Simulation summary

formula & symmetry & method & remark & highest Γ-point phonon frequency [cm⁻¹] \\
\hline
Pt5NiGeSi2 & Amm2 & PET-OMat-S (machine-learned potential) & without LO-TO splitting & 420 \\
La$_2$Pd$_2$Sn & P4/mbm, #127 & SevenNet-l3i5 (machine-learned potential) & without LO-TO splitting & 138 \\